Simulation summary

Within TASK on r2SCAN geometries, InP (F-43m) with Sc replacing 1.56% of the In atoms (3.1×10²⁰ cm⁻³) (periodic array of neutral dopants, at the undoped r2SCAN+rVV10 lattice, no spin-orbit coupling) (remark: not checked against measurements) is found to have an average position of the lowest Sc d state in the conduction band above E_VBM of 2.52 eV, a minimum energy of the lowest Sc d level in the CB, measured from the valence band maximum of 2.41 eV, a top of the lowest scandium d level in the conduction band relative to the valence band maximum of 2.67 eV, a filling of the lowest Sc d level in the conduction band of 0.0 % and a share on Sc of the lowest Sc d level in the conduction band of 61 %.